Crystal; Symmetry; Case; Method; Remark; Result; measured
ZnPt₂In; Pmm2, orthorhombic; -; DFT-PBEsol; -; "density of states within about 0.2 eV of the Fermi level 0.268 states/eV per atom; mean Fermi velocity 10.55 10⁵ m/s"; -
RbKS₅; Cm, monoclinic; at 3 GPa; DFT-r2SCAN; -; static dielectric constant 5.6; -
ScNiRh₂B₂; Cccm, orthorhombic; -; DFT-PBEsol; -; "transverse speed of sound in a polycrystal 3.925 km/s; elastic Debye temperature 573.4 K"; -
CaCu₂Sn₂; C2/m, monoclinic; -1% uniaxial strain along [001]; DFT-PBEsol; without LO-TO splitting; highest zone-center phonon 226 cm⁻¹; -
CaMg2CdO4; Cmmm; -1.5% biaxial strain in the (001) plane; DFT-PBEsol; -; "energy relative to the unstrained cell 4.572 meV/atom; mean in-plane stress, positive in tension -4.288 GPa"; -
ordered Mg₀.₅Cd₀.₂₅Hg₀.₂₅Te; P3m1, trigonal; +1% biaxial strain in the (0001) plane; DFT-HSE06; -; "calculated smallest direct gap 1.291 eV; energy relative to the unstrained cell 1.510 meV/atom; mean in-plane stress, positive in tension 0.694 GPa"; -
theta-aluminum oxide; -; -1.5% uniaxial strain along [010]; r2SCAN+rVV10; -; calculated smallest direct gap 5.956 eV; unstrained Al2O3 (α (sapphire), R-3c): band gap = 8.8 eV
MoPd4; R-3m; -1.5% biaxial strain in the (0001) plane; MEAM (force field); -; "energy relative to the unstrained cell 6.348 meV/atom; mean in-plane stress, positive in tension -4.769 GPa"; -
AgRhS2; R-3m; -; HISS; -; "elastic constant C33 268.9 GPa; elastic constant C44 9.56 GPa; Poisson's ratio (Hill average) 0.372"; -
ordered ZnS₀.₅Se₀.₅; P4̄m2, tetragonal; -; PET-OMat-S+D3(BJ) (machine-learned potential); -; "mean lattice thermal conductivity at 300 K 18.74 W/(m K); lattice thermal conductivity across the c axis at 300 K 19.51 W/(m K); lattice thermal conductivity along the c axis at 300 K 17.20 W/(m K); mean lattice thermal conductivity at 300 K with a single isotope of each element 19.65 W/(m K)"; -
CdI2-type titanium ditelluride; -; +1.5% uniaxial strain along [1-100], other dimensions held; r2SCAN+D3(BJ); -; "density of states within about 0.2 eV of the Fermi level 0.431 states/eV per atom; mean Fermi velocity 3.827 10⁵ m/s; energy relative to the unstrained cell 1.421 meV/atom; uniaxial stress, positive in tension 1.214 GPa"; -
FeSeS; Pmn2₁, orthorhombic; +1.5% shear strain between [010] and [001]; DFT-r2SCAN; -; calculated band gap 0.97 eV; -
ordered Rb₀.₅K₁.₅ZnSe₂; Cm, monoclinic; -; PET-MAD-S 1.6 (machine-learned potential); -; formation energy -1.25 eV per atom; -
Ru₂NiAl₃; P3̄m1, trigonal; at 5 GPa; DFT-HSE06; -; volume 12.3 Å³ per atom; -
Cu₂Ga₂Sn; P3̄m1, trigonal; -; PET-OMat-S (machine-learned potential); -; volume 18.2 Å³ per atom; -
TiVW2; P4/mmm; -; DFT-r2SCAN; without LO-TO splitting; highest zone-center phonon 294 cm⁻¹; -